Simulation summary

ordered Ga₀.₄Al₀.₆N (I4/mmm) (shear strain of +1.2% between the [110] and [001] directions) was studied in DFT-r2SCAN, where its lowest optical phonon at the zone centre (negative if imaginary) equals 147.0 cm⁻¹, its mean lattice thermal conductivity at 300 K equals 24.59 W/(m K), its lattice thermal conductivity across the c axis at 300 K equals 26.99 W/(m K) and its mean lattice thermal conductivity at 300 K with a single isotope of each element equals 24.75 W/(m K).
Within DFT-r2SCAN, Cd2HgZnSe4 (Cm) is found to have a lowest optical phonon at the zone centre (negative if imaginary) of 23.27 cm⁻¹.
In₃Al₄P₄As₃ (R3m) (pressure: 1 GPa) was studied in DFT-PBEsol, where its lowest optical phonon at the zone centre (negative if imaginary) equals 31.88 cm⁻¹.
Within DFT-PBEsol, SrRhSn (P4/nmm) (+2% uniaxial deformation along [110]) is found to have a lowest optical phonon at the zone centre (negative if imaginary) of 74.40 cm⁻¹.
CaCuAl (P4/nmm) was studied in DFT-HSE06, where its lowest optical phonon at the zone centre (negative if imaginary) equals 114.0 cm⁻¹.
Within CHGNet 0.3.0 (machine-learned potential), Mn₂CoIn (F-43m) (biaxial ε∥ = -1.5%, (111) plane) (remark: not the ground state) is found to have a lowest optical phonon at the zone centre (negative if imaginary) of 135.8 cm⁻¹.
Within DFT-HSE06, Sr₂ThLi₂S₅ (C2/m) is found to have a lowest optical phonon at the zone centre (negative if imaginary) of 65.73 cm⁻¹.
TaMoSe3Te (P3m1) was studied in r²SCAN+D3(BJ), where its lowest optical phonon at the zone centre (negative if imaginary) equals 21.46 cm⁻¹.
Within DFT-PBEsol, Ta2WCN2 (Amm2) is found to have a lowest optical phonon at the zone centre (negative if imaginary) of 147.2 cm⁻¹.
weberite-type La₃TaO₇ (Cmcm) (-1% uniaxial deformation along [100]) was studied in DFT-PBEsol, where its lowest optical phonon at the zone centre (negative if imaginary) equals -32.19 cm⁻¹, its mean electronic relative permittivity equals 4.914 and its long-wavelength refractive index (mean over directions) equals 2.217.
Within BEEF-vdW, CuAu-type CuInS₂ (biaxial ε∥ = +1.5%, (110) plane) is found to have a lowest optical phonon at the zone centre (negative if imaginary) of 63.71 cm⁻¹.
PbSiGe₂ (C2/m) was studied in DFT-r2SCAN, where its lowest optical phonon at the zone centre (negative if imaginary) equals 33.91 cm⁻¹.
Within DFT-r2SCAN, NbV₃Ni₈ (Immm) (biaxial ε∥ = +0.5%, (001) plane) is found to have a lowest optical phonon at the zone centre (negative if imaginary) of -70.05 cm⁻¹.
Mg₃Cd₂HgS₆ (P3m1) was studied in PET-OMat-S (machine-learned potential), where its lowest optical phonon at the zone centre (negative if imaginary) equals 26.11 cm⁻¹.
Within DFT-r2SCAN, LiClF₂ (C2/m) is found to have a lowest optical phonon at the zone centre (negative if imaginary) of 123.7 cm⁻¹, a mean electronic relative permittivity of 2.680 and a long-wavelength refractive index (mean over directions) of 1.637.
CsS (P-6m2) was studied in DFT-r2SCAN, where its lowest optical phonon at the zone centre (negative if imaginary) equals 52.44 cm⁻¹, its mean lattice thermal conductivity at 300 K equals 0.495 W/(m K), its lattice thermal conductivity across the c axis at 300 K equals 0.552 W/(m K), its lattice thermal conductivity along the c axis at 300 K equals 0.380 W/(m K) and its mean lattice thermal conductivity at 300 K with a single isotope of each element equals 0.493 W/(m K).